Computed values

cuprite (cuprous oxide) (+4.5% shear deformation between [110] and [001]) was studied in r²SCAN, where its electron effective mass m* equals 0.97 m_e. As measured, unstrained Cu2O (Pn-3m) has an electron mass of 0.99 m_e.